H interstitial in 1:1:1 (In:Ga:Mg) amorphous In-Ga-Mg oxide, Fermi level at the conduction band minimum, against ½H2
functional: HSE06 (relaxed in HSE06)
remark: a learned potential made the glass; not checked against measurements
SD over samples of the formation energy at the ground-state site, q = +1: 0.24 eV
standard deviation across samples of the formation energy at the most stable site in charge state -1 (hydride only for charge -1): 0.08 eV